optB88-vdW//r²SCAN+rVV10 gives the reaction Hf(NMe2)4 → C8H23HfN4* + H* (by C-H scission; Hf(NMe2)4 = tetrakis(dimethylamido)hafnium) at a full inhibitor layer of methanesulfonic acid (bound by MeSO3H → CH3SO3* + ½ H2; 6.1 per nm²), less one molecule per cell, on W (110), bare (lateral cell area: 1.48 nm²) (remark: not checked against measurements; a lower path may exist; an unconfirmed saddle; the inhibitors move aside, over an unknown barrier) a transition-state energy relative to the separated reactants of 0.74 eV and an inhibitor-induced shift in transition-state energy (inhibited minus uninhibited surface, each at its best site) of 3.66 eV.
r2SCAN meta-GGA predicts that a complex of a Sn-for-Si substitution and an O vacancy in low quartz (silicon dioxide) (total spin moment of 0 μB in the +2 charge state and 1 μB in the +1 charge state) (remark: it has rearranged away from the named sites; one charge is never the lowest (negative U); an unsure charge correction) has a ΔQ (+2/+1) of 17.30 amu^½ Å and a largest single-atom relaxation between charge states +2 and +1 of 1.53 Å.
DFT (PBEsol) gives C11b WSi2 with S substituted on W sites at the (103)[010] symmetric tilt grain boundary (Γ = 1/1.00 atoms/nm²) (remark: not checked against measurements) a lowest segregation energy, referenced to a substitutional site in bulk WSi2 (negative values favour segregation) of -1.22 eV.
r²SCAN+rVV10 gives one Ar atom in amorphous Si4O5N2 (at one cell's lowest site, centred 3.15 Å from the nearest atom of the undisturbed glass, closest contact Ar to O 3.17 Å, at rest) (remark: a learned potential made the glass) a net atomic charge on Ar (Bader) of 0.00 e, a max. atomic displ. (host atoms) of 0.02 Å and a ΔE_strain of the amorphous host of 0.00 eV.
r²SCAN+rVV10 predicts that zinc- and tantalum-codoped wurtzite AlN, with 25% and 12.5% of cation sites occupied, respectively (zero stress, one Al30Zn12Ta6N48 special quasirandom structure (SQS)) has a κ⊥ (static, perpendicular to c, fixed strain) of 9.61 and a static relative permittivity εr along c at constant strain of 12.16.
ωB97M-V without VV10//ωB97X-D3(BJ) gives gaseous Mo(Me-amd)2 (name: bis(N,N'-dimethylacetamidinato)molybdenum) a permanent dipole moment (PDM) of 0.00 D.
ωB97M-V//ωB97X-D3(BJ) gives dissociative electron capture by gaseous SnH(OH)2 to give Sn(OH)2⁻ and atomic hydrogen (remark: not checked against measurements) a 0 K thermochemical limit for the reaction of 0.40 eV.
r²SCAN ΔSCF predicts that an O atom (of a hydroxyl; neighbours Ga at 1.93 Å (which has 3 O), In at 2.09 Å (5 O), In at 2.62 Å (6 O); H at 1.012 Å; 1.01 Å from the defect) at interstitial H (charge -1; as a hydroxyl; nearest metals Ga at 2.5 Å, In at 2.6 Å, In at 2.8 Å, In at 2.8 Å and In at 3.1 Å) in low-density amorphous InGaZnO4 (5.24 g/cm³) (remark: a learned potential made the glass; metals trap two of the electrons, and in HSE06 such forms are almost never as stable as charge +1; without the cell's charged background, about 0.2 eV higher per unit of positive charge) has an O 1s core-level shift (CLS) from the mean O binding energy in the pristine film of 1.14 eV.
rev-vdW-DF2//r²SCAN+rVV10 gives the reaction OH(surface) + 1/2 F2(g) → F(surface) + 1/2 O2(g) + 1/2 H2(g) on hydroxylated α-Al2O3(0001) with 15.3 bridging OH/nm², after substitution of 10.2 OH/nm² by F (lateral cell area of 1.37 nm²) (remark: not checked against measurements) an integral reaction energy at this coverage, averaged from zero coverage of -0.80 eV.
HSE06 on r²SCAN geometries gives an O atom (bonded to 3 Ga at 1.84 to 2.07 Å) in amorphous In-Ga-Zn-O (In:Ga:Zn = 2:2:1) (quenched structure 7, no defects) (remark: such values missed their lab check; a learned potential made the glass) a C_Q (e²qQ/h) of ¹⁷O of 3.39 MHz.
r²SCAN+rVV10 gives an adsorbed Ru3 cluster on fully H-capped 4H-SiC(0001) (one Si–H bond per top-layer Si) (lowest-energy isomer located, incl. any surface reaction) (remark: this method missed its lab check; it reacts with the surface, and a lower structure may well be missing) an island binding energy per atom with respect to well-separated adatoms (> 0 if bound) of 1.22 eV, an E_f/atom, referenced to the bulk metal of 2.38 eV and a cluster binding energy per atom with respect to atoms in vacuum (> 0 if bound) of 4.29 eV.
PBE0-D3(BJ) gives gaseous In(acnac) (acnac: 4-methylamino-3-penten-2-onato) a dipole moment of the molecule, μ of 2.89 D, an orbital energy of the HOMO of -6.06 eV, a computed ΔE_HOMO-LUMO of 5.05 eV, a zero-point correction of 400.2 kJ/mol, a standard entropy S° at 298 K of 434 J/(mol K) and a harmonic wavenumber of the most intense infrared absorption of 1576 1/cm.
r²SCAN+rVV10 predicts that the reaction B-N + H2 → B-H + H-N of one molecule with one B-N bond in threefold-coordinated (sp²) amorphous BN (at one 1.51 Å bond selected for low transition-state and product energies, attacked B coordinated by 3 N, leaving N by 3 B, B–N–B angles of 105° and 135° to the breaking bond) (remark: not checked against measurements; the glass is a bond-switching model) has a relative energy ΔE of the reactant complex (free gas + empty glass = 0) of 0.09 eV.
r²SCAN ΔSCF gives an Al-for-Si substitution in zircon (ZrSiO4) (charge -1, atom: Si with 4 O at 1.62 to 1.63 Å, 3.6 Å from the defect) (remark: such values missed their lab check; the frozen core may make Si's shifts 10 to 20% too large) a Si 2p core-level shift relative to the perfect crystal of -0.25 eV, a Si 2p initial-state CLS vs. defect-free bulk of -0.24 eV and a final-state term of the Si 2p CLS (referenced to the defect-free bulk) of -0.01 eV.
HSE06 ΔSCF on r²SCAN geometries gives an In atom (neighbours O at 2.03, 2.05 and 2.05 Å; H at 1.81 Å; nearest metal Zn at 3.10 Å; 1.81 Å from the defect) at an O vacancy holding one H (charge +1; as H on metal; the missing O was bonded to 1 In, 1 Ga and 2 Zn; nearest metals In at 2.0 Å, Zn at 2.3 Å, Zn at 2.4 Å, Ga at 2.7 Å and Zn at 3.5 Å) in amorphous In-Ga-Zn-O (In:Ga:Zn = 1:1:2) (remark: not checked against measurements; a learned potential made the glass; includes a lasting rearrangement of the glass; without the cell's charged background, about 0.2 eV higher per unit of positive charge) an In 3d core-level shift (CLS) from the mean In binding energy in the pristine film of 0.65 eV.
optB88-vdW//rev-vdW-DF2 gives CHCO adsorbed on Mo(110) (remark: the same calculation in rev-vdW-DF2 missed its lab check) a ΔEf (vs. CH4(g), H2O(g), H2(g)) of 1.19 eV.
r²SCAN+rVV10 gives gallium- and scandium-doped Pca2_1 ZrO2 with the two dopants on 6.25% and 6.25% of the cation sites respectively and 3.12% of the O sites vacant for charge compensation (zero external stress, one special quasi-random Zr28Ga2Sc2O62 cell, domain-wall-free switching with interchange of the spacer and polar layers) (remark: the polar phase is strongly distorted) a mean anion displacement between the two polarization states, relative to the cations of 0.435 Å and an effective charge of an anion over its travel of -1.97 e.
transition-state theory on HSE06-D3(BJ)//r²SCAN+rVV10 gives the etch step (*Si)3SiH + HBr(g) → (*Si)3SiBr + H2(g) (HBr replacing H) on Si(111) capped by a monolayer of H, one on each topmost Si (lateral cell area of 1.15 nm²) (remark: r2SCAN+rVV10 missed its lab check on barriers) a log10 r (r in s⁻¹ per free site) from the gas phase at 1 Torr, 25 °C of -14.8, a log10 r (r in s⁻¹ per free site) from the gas phase at 1 Torr, 250 °C of -7.1, a log10 r (r in s⁻¹ per free site) from the gas phase at 1 Torr, 600 °C of -2.9, a log10 of the first-order rate constant in s⁻¹ for reaction of the adsorbed reactant at 25 °C of -8.4 and a log10 of the first-order rate constant in s⁻¹ for reaction of the adsorbed reactant at 250 °C of 0.4.
ωB97M-V//ωB97X-D3(BJ) predicts that the gas-phase dissociation GaO(OH)⁻ → GaO⁻ + OH (remark: not checked against measurements) has an E_diss at 0 K of 2.43 eV.
PBEsol + Boltzmann transport with a constant mean free path predicts that LuB2C2 [No. 127] (r²SCAN geometry) (remark: the same calculation in r2SCAN missed its lab check) has a single-band carrier concentration at 295 K from the absolute value of the mean RH of 2.38 ×10²² cm⁻³ and a Hall mobility per nm of mean free path at 295 K of 1.75 cm²/Vs.
harmonic transition-state theory on r²SCAN+rVV10//rev-vdW-DF2 gives the reaction SiCl2I(a) → SiClI(a) + Cl(a) on δ-Ni2Si(100), Ni termination, b < a < c axis convention (remark: the same calculation in rev-vdW-DF2 missed its lab check on barriers; an adsorbate has partly split) a log10(k_rev/s⁻¹) at 300 °C, per site at unit coverages of 6.3.
ωB97X-D3(BJ) predicts that the transition state of the gas-phase protolysis Ni(CH2CHCH2)2 + HCl → Ni(CH2CHCH2)Cl + CH3CHCH2 (singlet path) has an abs(ν_imag) of 1065 1/cm, a Ni–H distance for the extra bond between the two reactants of 1.71 Å, a MBO of the extra Ni–H bond between the two reactants of 0.20 and a total Hirshfeld charge of the reactant 1 fragment of 0.17 e.
HSE06 hybrid DFT gives Si on N's site in β-Si3N4 [P63/m] (on the N site with 3 Si neighbours at a mean 1.74 Å, net spin 1 μB at charge 0 and 0 μB at charge -1, in a metastable form at charge 0) (remark: one charge is never the lowest (negative U); such values missed their lab check) a full width at half maximum of the emission band at 0 K for electron capture at charge 0 of 0.52 eV and an emission bandwidth at 0 K for hole capture by a center of charge -1 of 0.48 eV.
ωB97M-V//ωB97X-D3(BJ) gives gaseous HfCp2(OH)2 (name: bis(cyclopentadienyl)dihydroxohafnium) (remark: more diffuse functions might bind the anion more; the ion is at best metastable) a Hf(5d) character of the attached electron's orbital at the anion's equilibrium geometry of 51 %, a C(2p) character of the attached electron's orbital at the anion's equilibrium geometry of 31 %, a weight of the relaxed anion's excess-electron orbital outside the span of the occupied free-atom shells of 8 % and an RMS orbital radius of the additional electron in the relaxed negative ion of 2.1 Å.